Computed values

When Sr in dilute solid solution in WC-type zirconium monotelluride is calculated with r²SCAN (remark: it replaces Zr; with a chemical potential of -0.74 eV for the replaced atom), the ΔH_sol (elemental solute reference) is -0.30 eV.
When dilute substitutional Ti on the Mo site (Ti_Mo) in molybdenum hemicarbide (space group Pbcn) is calculated with r²SCAN (remark: with a chemical potential of -0.08 eV for the replaced atom), the ΔH_sol (elemental solute reference) is -1.58 eV.
When Ga in dilute solid solution in molybdenum digermanide (space group Pnma) is calculated with r²SCAN (remark: it replaces Ge; with a chemical potential of -0.14 eV for the replaced atom), the ΔH_sol (elemental solute reference) is -0.02 eV.
We ran r²SCAN on Al in dilute solid solution in fcc gold (remark: it replaces Au) and found that its ΔH_sol (elemental solute reference) is -0.78 eV, its dissolution enthalpy under solute-saturated conditions is 0.28 eV, its ΔV is -2.8 Å³ per solute atom and its binding energy Eb of the most strongly bound adjacent solute–vacancy pair is 0.07 eV.
We ran r²SCAN on Rh in dilute solid solution in alpha-tungsten monoboride (remark: it replaces W; with a chemical potential of -0.41 eV for the replaced atom) and found that its ΔH_sol (elemental solute reference) is 0.45 eV.
We ran r²SCAN on a dilute Ni solute in SrRh2Ge2 (space group I4/mmm) (remark: it replaces Rh; with a chemical potential of -1.27 eV for the replaced atom) and found that its ΔH_sol (elemental solute reference) is -0.13 eV.
When a dilute As solute in rock-salt ZrN (space group Fm-3m) is calculated with r²SCAN (remark: it replaces N; with a chemical potential of -3.43 eV for the replaced atom), the ΔH_sol (elemental solute reference) is 1.36 eV.
We ran r²SCAN on Al in dilute solid solution in AuCu3-type Tl3Y (space group Pm-3m) (remark: it replaces Tl; with a chemical potential of -0.07 eV for the replaced atom) and found that its ΔH_sol (elemental solute reference) is 0.19 eV.
We ran r²SCAN on Cu in dilute solid solution in PdCr3N (space group P-4m2) (remark: it replaces Pd; with a chemical potential of -0.3 eV for the replaced atom) and found that its ΔH_sol (elemental solute reference) is 0.48 eV.
When a dilute Zn solute in Mo (space group Im-3m) is calculated with r²SCAN (remark: it replaces Mo), the ΔH_sol (elemental solute reference) is 0.48 eV, the dissolution enthalpy under solute-saturated conditions is 0.59 eV, the ΔV is -1.8 Å³ per solute atom and the binding energy Eb of the most strongly bound adjacent solute–vacancy pair is 0.16 eV.
When Al in dilute solid solution in MAX-phase GaTi2C is calculated with r²SCAN (remark: it replaces Ga; with a chemical potential of -0.89 eV for the replaced atom), the ΔH_sol (elemental solute reference) is -0.60 eV.
When a dilute O solute on C's site in Sc3SnC (space group Pm-3m) is calculated with r²SCAN (remark: with a chemical potential of -2.45 eV for the replaced atom), the ΔH_sol (elemental solute reference) is -6.19 eV.